| Compound | Symmetry | Case | Functional | Calculated Eg [eV] | lab value |
|---|---|---|---|---|---|
| hexagonal InSnSb | P63mc, no. 186 | (11-20) surface plane, 8.5 Å thick film | DFT-HSE06 | 0.00 | - |
| tetragonal CaNiAsN | P4/nmm, no. 129 | (100) surface plane, 7.3 Å thick film | DFT (LDA) | 0.00 | - |
| tetragonal NbMo | P4/nmm, no. 129 | (100) surface plane, 9.0 Å thick film | DFT-HSE06 | 0.00 | - |
| monoclinic Pd8AuIn2 | C2/m, no. 12 | (001) surface plane, 18.1 Å thick film | DFT-HSE06 | 0.00 | - |
| monoclinic PtCo2NiGe4 | Pm, no. 6 | - | DFT-r2SCAN | 0.00 | - |
| tetragonal GeTe | P4/m, no. 83 | (001) surface plane, 9.9 Å thick film | vdW-DF3-opt2 | 0.58 | bulk GeTe (amorphous): optical gap = 0.7 eV (298 K, Tauc extrapolation, optical absorption) |
| monoclinic Hf3TaNb2C6 | C2/m, no. 12 | (010) surface plane, 14.4 Å thick film | rev-vdW-DF2 | 0.00 | - |
| GaN | - | (110) thin film, thickness of about 8 Å, with substitution of the outermost Ga by Sc | DFT-HSE06 | 1.54 | - |
| monoclinic Bi4Sb2Se9 | C2/m, no. 12 | - | HSE06+D3 | 0.86 | - |
| triclinic Zr2TiSnS2Se6 | P1, no. 1 | - | optPBE-vdW | 0.00 | - |
| YPo | Fm-3m | (10-10) surface, 5.1 Å film | DFT-r2SCAN | 0.38 | - |
| AlGa4P2As3 | Cm | - | WC | 1.05 | - |
| triclinic ordered Cu2ZnGeS2Te0.5Se1.5 | P1, no. 1 | - | DFT-HSE06 | 0.99 | - |
| Hf3RhPd2Al3 | - | (10-10) film, about 12 Å thick (on the ordered crystal's own axes), with Ag for the outermost Pd | HISS | 0.00 | - |
| tetragonal Ca4PbO5 | I4, no. 79 | - | DD-r2SCANH | 4.29 | - |
| monoclinic Cu2ZnSiS3Se | Cm, no. 8 | - | DFT-HSE06 | 2.25 | - |
| tetragonal LaAg2Zn2 | I4/mmm, no. 139 | (100) surface plane, 4.3 Å thick film | HSE12s | 0.00 | - |
| triclinic Al4GaN3As2 | P1, no. 1 | - | DFT-HSE06 | 1.87 | - |
| hexagonal LiSrP | P-6m2, no. 187 | (11-20) surface plane, 8.5 Å thick film | r2SCAN+D4+SOC | 0.73 | - |
| tetragonal LaIr2In2 | I4/mmm, no. 139 | (100) surface plane, 8.6 Å thick film | DFT-PBEsol | 0.00 | - |
| trigonal InB2P2As | P3m1, no. 156 | (11-20) surface plane, 7.0 Å thick film | DFT-HSE06 | 1.10 | - |
| tetragonal La5RuTe4 | I4/m, no. 87 | (001) surface plane, 9.6 Å thick film | DFT-HSE06 | 0.00 | - |
| monoclinic CrTe2I | C2/m, no. 12 | - | r2SCAN+rVV10 | 0.28 | - |
| tetragonal TiTa8 | I4/mmm, no. 139 | - | HSEsol | 0.00 | - |
| Pd8Al | - | (001) thin film, thickness: approx. 8 Å | DFT-HSE06 | 0.00 | - |
| LaRhIn2 | Cmcm | (001) surface, 4.0 Å film | optB88-vdW | 0.00 | - |
| triclinic SiCO4 | P1, no. 1 | - | DFT-PBEsol | 6.38 | - |
| monoclinic LaHS2 | P21/m, no. 11 | (010) surface plane, 13.2 Å thick film | DFT-HSE06 | 3.73 | - |
| La6Co2Pd | P-31m | - | DFT-HSE06 | 0.00 | - |
| tetragonal Cu8Ge | I4/mmm, no. 139 | - | DFT (LDA) | 0.00 | - |
| MoRh | P4/mmm | (110) surface, 9.6 Å film | DFT-HSE06 | 0.00 | bulk MoRh (phase not stated): band gap = 0 eV (a metal, no gap) |
| hexagonal ScZrIn | P63/mmc, no. 194 | (10-10) surface plane, 13.0 Å thick film | r2SCAN+D3(BJ)-ATM | 0.00 | - |